Q: What does DD-PBE0 on HSE06 geometries give for the (H_i–V_Ge) defect complex in diamond-cubic germanium (Fd-3m) (at the measured lattice, charge 0, spin 1/2, about Cs symmetry, nucleus: Ge with 4 Ge at 2.45 to 2.48 Å, 2.48 Å from the atom with the most spin, mean of 2 alike) (remark: probably depends on the cell's size; sensitive to the k-mesh; rough, as it's sensitive to the k-mesh; the isotropic part lacks core polarization)?
A: The ⁷³Ge Fermi contact hyperfine interaction is -6.58 MHz and the anisotropic ⁷³Ge hyperfine coupling constant b (A∥ = a + 2b) is -2.09 MHz.

Task: estimate the r2SCAN on HSE06 geometries result for Sn on Ge's site next to a vacancy of Si in zinc-blende SiGe (F-43m) (an ordered alloy, charge 0, spin 1, about C3v symmetry, nucleus: Ge with 4 Si at 2.40 to 2.44 Å, 4.04 Å from the atom with the most spin, mean of 3 alike) (remark: the ground state is unsure; probably depends on the cell's size; the isotropic part lacks core polarization).
Answer: ⁷³Ge Fermi contact hyperfine interaction -2.67 MHz and anisotropic ⁷³Ge hyperfine coupling constant b (A∥ = a + 2b) -0.66 MHz

Q: What does HSE06 give for the Hg_Ge defect in rutile germanium dioxide (charge 0, spin 1, about D2h symmetry, nucleus: Ge with 6 O at 1.84 to 1.91 Å, 3.49 Å from the atom with the most spin, mean of 4 alike) (remark: the isotropic part lacks core polarization)?
A: The ⁷³Ge Fermi contact hyperfine interaction is 1.29 MHz and the anisotropic ⁷³Ge hyperfine coupling constant b (A∥ = a + 2b) is -0.18 MHz.

Task: estimate the PBEsol on HSE06 geometries result for the (V_C–Ge_C) defect complex in carbon (Fd-3m) (charge 0, spin 1, about D3d symmetry, nucleus: Ge with 6 C at 2.02 to 2.03 Å, part of the defect, 2.02 Å from the atom with the most spin) (remark: the isotropic part lacks core polarization).
Answer: ⁷³Ge Fermi contact hyperfine interaction 26.6 MHz and anisotropic ⁷³Ge hyperfine coupling constant b (A∥ = a + 2b) -0.57 MHz